First-principles data

Calculations on Al4PAs3 [P3m1] with PET-OMat-S (machine-learned potential) yield a bulk modulus B_0 of 68 GPa. Calculations on Mg6S4TeSe [P1] with DFT (r2SCAN) yield an excess enthalpy over a mechanical mixture of Cm Mg₃S₂Se and Cm Mg₃S₂Te of 0.448 meV atom⁻¹. Calculations on a substitutional Sn impurity at the Ge site in Sc₅Ge₃ [No. 193] (1 in 12) with DFT (r2SCAN) yield a DOS near E_F (about ±0.4 eV) of 0.584 states/eV per atom. With r2SCAN+SOC, we obtain for a substitutional Cd impurity at the Ga site (site 2 of 3) in Ca₂Ir₃ZnGa₄ [No. 115] (1 in 16) a DOS near E_F (about ±0.4 eV) of 0.438 states/eV per atom. With hybrid DFT (HSE06), we obtain for a film, in (001) orientation, of nickel monosilicide (NiSi) (about 8 Å thick, with Co for the outermost Ni) a work function Φ of 4.64 eV. With DFT (PBEsol), we obtain for a neutral vacant Sn site (site 1 of 2) in ScAgSn₂Se₄ [No. 10] (32-atom cell) a calculated electronic gap between occupied and empty levels of 0.000 eV. Calculations on the (100) surface of ThCuPO [P4/nmm] (3.9 Å film) with DFT (PBEsol) yield a specific surface energy of 1.41 J m-2. With DFT (PBEsol), we obtain for the (010) face of Ag₂MnCr₂S₆ [No. 12] (10.2 Å film) an IP of 4.90 eV. Calculations on a substitutional Sn impurity at the Ag site in orthorhombic AgCNS [No. 58] (1 in 8) with DFT (PBEsol) yield a cell parameter a of 6.893 Å, a unit cell dimension b of 11.27 Å, a unit-cell parameter c of 4.089 Å, an average distance from the dopant site to its nearest neighbor of 2.274 Å and an atomic volume change ΔΩ/Ω_0 of 0.328 %. Calculations on the (010) face of In₂MnZr₂S₆ [No. 12] (10.9 Å film) with PBEsol+DMFT (remark: not the ground state) yield a highest long-lived on-site d-electron moment in the paramagnetic (PM) phase of 4.734 μB and a largest instantaneous d-electron local moment of 4.763 μB. Calculations on a substitutional Br impurity at the Se site in CsCo₂Se₂ [No. 139] (1 in 10) with DFT (PBEsol) yield an energy of substitution of 0.91 eV. Calculations on the (110) face of Au₈Ga₂Sb [No. 12] (7.5 Å film) with DFT (PBEsol) yield a mean nearest-neighbor separation of 2.592 Å, a geometric slab thickness excluding atomic radii of 6.250 Å and a shortest interatomic distance d_min of 2.513 Å. Experiment gives WS2 (P63/mmc) a band gap of 1.35 eV (indirect). With HSE06+D3(BJ), we obtain for 2H-tungsten disulphide [No. 194] a calculated width of the largest electronic gap close to E_F of 1.561 eV and a calculated electronic gap between occupied and empty levels of 1.561 eV. Calculations on a neutral vacant Se site (site 2 of 6) in a sheet of PdZrWSe₆ (27-atom cell) with DFT (LDA) yield a DOS near E_F (about ±0.4 eV) of 0.270 states/eV per atom. Calculations on a substitutional Pb impurity at the P site (4-fold site) in Sr₂Zn₂P₃ [No. 2] (1 in 12) with hybrid DFT (HSE06) yield a calculated width of the largest electronic gap close to E_F of 0.450 eV and a calculated electronic gap between occupied and empty levels of 0.000 eV. With DFT (r2SCAN), we obtain for a substitutional Sn impurity at the Si site (site 2 of 3) in Y₂RuIr₃Si₄ [No. 115] (1 in 16) a DOS near E_F (about ±0.4 eV) of 0.464 states/eV per atom. Calculations on the (101) surface of Rb2ZrCl4Br2 [I4/m] (6.0 Å film) with hybrid DFT (HSE06) yield an electron affinity χ of 2.99 eV. With rev-vdW-DF2, we obtain for a neutral Zn-on-Te antisite defect (site 3 of 3) in ordered ZnS₀.₂₅Te₀.₇₅ [No. 160] (32-atom cell, from the pure elements) (remark: doubtful: it includes the strain energy of another functional's geometry) an E_form of 2.93 eV. Calculations on the (101) face of HfTi₂Zn₃ [No. 123] (12.0 Å film) with DFT (r2SCAN) yield a calculated band gap of 0.00 eV. With DFT (r2SCAN), we obtain for the (11-20) face of Ta₃W₃Mo [No. 160] (4.5 Å film) a mean nearest-neighbor separation of 2.602 Å, a geometric slab thickness excluding atomic radii of 2.365 Å and a shortest interatomic distance d_min of 2.548 Å. Calculations on Mg₆S₅Se [No. 146] with hybrid DFT (HSE06) yield a V/N of 23.2 Å³ per atom. With vdW-DF-cx, we obtain for a neutral Si-on-Sn antisite defect (site 3 of 5) in Si₇Ge₂Sn₅ [No. 1] (42-atom cell) a calculated electronic gap between occupied and empty levels of 0.000 eV. With r2SCAN+rVV10, we obtain for a 2D form of thallous bromide (TlBr) [No. 63] (2 layers) a cleavage energy E_cl of 0.38 J m-2. Calculations on SrMgNiGa [No. 160] with SevenNet-l3i5 (machine-learned potential) yield a lowest zone-center optical phonon frequency (negative if imaginary) of 78.33 cm⁻¹.